Calculated properties

Calculations on the loss of H from Ru(acac)* to give Ru(CH3C(O)CHC(CH2)O)* and H* on Ru(10-11) (acac: acetylacetonate) with harmonic transition-state theory on rev-vdW-DF2 (remark: this method missed its lab check on barriers) yield a log10 of the reverse rate constant in s⁻¹ at 300 °C, per site at unit coverages of 6.8.